Computed values

[PET-OMat-S (machine-learned potential)] tetragonal BePbSb4SnZn (I-4): lowest Γ-point phonon frequency excluding acoustic modes (imaginary reported as negative) = 45.15 cm-1
[GLLB-SC] tetragonal GeP2Sr (I-42d): calculated minimum direct energy gap = 2.143 eV
[DFT (LDA)] orthorhombic CaFH3K2 (Immm): E_form = -1.14 eV/atom
[DFT-PBEsol] RhAgCu4 (P4/mmm): V/N = 12.6 A^3/atom